Calculated properties

MoCo5Pt6 (space group Immm, orthorhombic) by EAM (force field) → Voigt–Reuss–Hill shear modulus 64.29 GPa, modulus of elasticity (Hill average) 176.7 GPa, ν (Hill average) 0.375, longitudinal sound speed in the polycrystalline material 4.445 km s⁻¹, shear sound speed (polycrystalline) 1.990 km s⁻¹, Θ_D (elastic) 282.0 K
ZrRhAs (space group F-43m) by DFT (r2SCAN) → Voigt–Reuss–Hill shear modulus 63.42 GPa, modulus of elasticity (Hill average) 168.1 GPa, C11 226.9 GPa, C12 127.0 GPa, C44 74.38 GPa, ν (Hill average) 0.325